Within ωB97X-D3(BJ), the transition state of the gas-phase silylation YCp3 + SiH4 → Y(SiH3)Cp2 + CpH (reaction path with spin multiplicity 1) is found to have a breaking Y–C bond length of 2.74 angstrom, a Mayer bond order of the breaking Y–C bond of 0.94, a breaking H–Si bond length of 2.00 angstrom, a Mayer bond order of the breaking H–Si bond of 0.29, a length of the developing yttrium–silicon bond of 2.91 angstrom and a MBO(Y···Si) for the bond being formed of 0.57.
Magnesium-site iron (Fe_Mg) in magnesium oxide (charge +2, spin 2, about D4h symmetry, nucleus: Fe with 6 O at 1.90 to 2.09 Å, part of the defect and with the most spin) was studied in r²SCAN on HSE06 geometries (remark: transition-metal guests' couplings missed their lab check; the orbital term is left out, and may be large), where its isotropic hyperfine constant a of iron-57 equals -12.8 MHz and its axial component T of the ⁵⁷Fe hyperfine tensor (A∥ = a_iso + 2T) equals 3.40 MHz.
Within binary-encounter-Bethe (BEB) theory on G0W0 levels//ωB97X-D3(BJ), gaseous IrCl(CO)2 (name: dicarbonylchloroiridium) (remark: not checked against measurements) is found to have a maximum total electron-impact ionization cross section of 15.2 Å² and a position of the maximum in the electron ionisation cross-section of 80 eV.
Within HSE06 hybrid DFT, lanthanum-site nickel (Ni_La) in A-lanthanum oxide (charge -2, spin 1/2, about C1 symmetry, nucleus: La with 7 O at 2.37 to 2.74 Å and 1 Ni at 3.00 Å, 3.0 Å from the atom with the most spin) is found to have a Voronoi spin population of the atom of -0.007 electrons, a l = 1 component of the spin population in the atom's PAW sphere of -0.001 electrons, an atomic d spin population ρ_d (PAW sphere) of -0.003 electrons and a f-projected spin magnetization within the atom's PAW sphere of -0.001 electrons.
A Ti atom (bonded to 4 Cl, and to 2 F of the surface) of intact adsorbed TiCl4 on monoclinic HfO2 (-111) surface after fluorination (18.3 × 10¹⁴ F atoms/cm²) (at a coverage of 0.76/nm²) was studied in r²SCAN ΔSCF on r²SCAN+rVV10 geometries (remark: not checked against measurements; the surface is metastable, as it has a lower form; partly dissociated, with a bond stretched by over 18%; a bond of the surface opens; less sure for a transition metal in a compound), where its Ti 2p3/2 binding energy shift relative to Ti bonded to 4 Cl in gas-phase TiCl4 equals -0.15 eV, its initial-state contribution to the Ti 2p3/2 core-level shift relative to Ti bonded to 4 Cl in gas-phase TiCl4 equals 0.79 eV and its final-state term of ΔBE(Ti 2p3/2) vs. gas-phase TiCl4 (reference Ti bonded to 4 Cl) equals -0.94 eV.
Within DFT (PBEsol), Ir on Zn's site in ZnInGaO4 in R3m (ordered model, charge +3) (remark: its small supercell probably lowers the symmetry) is found to have a d(Ir–O) for the 3 closest O atoms of 1.87 angstrom, an Ir–O stretching force constant for the 3 nearest O neighbors of 23.0 eV/Å², a d(Ir–O) for the 4th nearest O atom of 2.00 angstrom, a bond-stretching force constant k between Ir and its 4th closest O atom of 9.9 eV/Å², a d(Ir–O) for the 5th nearest O atom of 2.06 angstrom and a bond-stretching force constant k between Ir and its 5th closest O atom of 8.2 eV/Å².
initially bare 4H-SiC(11-20), after adsorbing 7.5 I per nm² (1.07 nm² cell) was studied in rev-vdW-DF2//r²SCAN+rVV10 (remark: r2SCAN+rVV10 missed its lab check on level shifts), where its vacuum potential energy step change from the unmodified surface, relative to the deep-slab potential equals -0.30 eV.
Be on Al's site in Ru2Al3 in I4/mmm (the lowest of the inequivalent sites, rich limits set by the pure elements or spontaneous vacancies, ignoring other compounds) was studied in optB86b-vdW on r²SCAN geometries (remark: not checked against measurements), where its Be impurity formation energy in the Ru-rich limit, referenced to bulk Be equals -0.29 eV and its Be impurity formation energy in the Al-rich limit, referenced to bulk Be equals 0.83 eV.
The etch step *Ga + *OH + HBr(g) → *Ga-Br + H2O(g) (HBr turning OH into H2O; once the site has reacted with 1 HBr) on bare β-Ga2O3(010) (1.37 nm² cell) was studied in HSE06-D3(BJ)//r²SCAN+rVV10 (remark: not checked against measurements; a barrierless path may exist; a higher saddle may lie on the way; includes a rearrangement after desorption; the barrier may be largely the molecule's release from another site; the surface is metastable, as it has a lower form), where its maximum energy increase from any state to any later state along the reaction path, counting desorption equals 1.24 eV.
the product complex of the gas-phase protolysis Ir(CH2CHCHCH2)Cp + CH3OH → Ir(CH2CHCHCH2)(CH3O) + CpH (singlet) was studied in PBE0-D3(BJ)//ωB97X-D3(BJ) (remark: not checked against measurements), where its ΔH(298 K) relative to separated reactants equals 79.2 kJ mol⁻¹.
Within r²SCAN+rVV10, the reaction Sn-O + H2 → Sn-H + H-O of one molecule with one Sn-O bond in SnO2 with an amorphous structure (single reaction site chosen for low E_TS and low E_product, 1.93 Å bond, first shell of attacked Sn: 5 O, of leaving O: 2 Sn, θ(Sn–O–Sn) = 128°) (remark: a learned potential made the glass) is found to have a ZPE correction to the energy of the reactant complex (relative to the isolated molecule and pristine glass) of 0.17 eV.
Bismuth-site gadolinium (Gd_Bi) in BiSbTe3 in P2/m (atomically ordered alloy) was studied in DD-RSH-CAM (remark: this method missed its lab check), where its sole stable charge state equals 0.00 e.
Within HSE06 on r²SCAN geometries, an O atom (bonded to 2 In and 1 Zn; 3.76 Å from the defect) at an O vacancy (charge +2; the missing O was bonded to 2 In and 2 Zn; nearest metals In at 2.1 Å, In at 2.2 Å, Zn at 2.4 Å, Zn at 2.7 Å and Zn at 3.3 Å) in amorphous In-Zn mixed oxide with a molar In-to-Zn ratio of 1:1 (remark: such values missed their lab check; a learned potential made the glass) is found to have a C_Q (e²qQ/h) of ¹⁷O of 5.43 MHz.
(V_O + 2F) near the interface of 4H-SiC(0001) with overlying Al2O3 (0.8 Å from interface 1 on the amorphous Al2O3 side, Si-face (0001) 4H-SiC/Al2O3 interface) was studied in HISS (remark: one site in one model; includes a wider rearrangement of the stack; not checked against measurements), where its passivation reaction energy referenced to F2 molecules, with the Fermi level at midgap of 4H-SiC (negative = exothermic) equals -9.93 eV and its passivation reaction energy (negative if exothermic) from 2 HF, releasing H2 (Fermi level at mid-gap of 4H-SiC) equals -3.85 eV.
Within harmonic transition-state theory on rev-vdW-DF2, the reaction Co(tmeda)Cl2* + O* → Co(CH3N(CH3)CH2CHN(CH3)CH3)Cl2* + OH* on Co(0001) (tmeda: tetramethylethylenediamine) (remark: this method missed its lab check on barriers; a bond is so stretched that an adsorbate may be little more than its pieces; the barrier may be far too high, as the path may not begin at the reactant's lowest pose; further bonds break past the saddle) is found to have a log10(k_f/s⁻¹) at 200 °C, per site at unit coverages of -11.9, a log10(k_f/s⁻¹) at 300 °C, per site at unit coverages of -7.2 and a log10(k_f/s⁻¹) at 400 °C, per site at unit coverages of -3.9.
Within r2SCAN meta-GGA, an In atom (bonded to 5 O; 3.79 Å from the defect) at an O vacancy with one H 3.1 Å away (charge -1; as H on metal; the missing O was bonded to 4 In; the metals nearest to the vacant site are In at 1.7 Å, In at 1.9 Å, In at 2.2 Å, In at 3.1 Å and In at 3.7 Å) in a-In–Ga–Zn–O with cation ratio In:Ga:Zn = 10:1:1 (remark: such values missed their lab check, which had only other elements; a learned potential made the glass; it may ionize in a larger cell; metals trap two of the electrons, and in HSE06 such forms are almost never as stable as charge +1) is found to have an indium-115 quadrupolar coupling C_Q of 188 MHz and a η_Q of 0.60.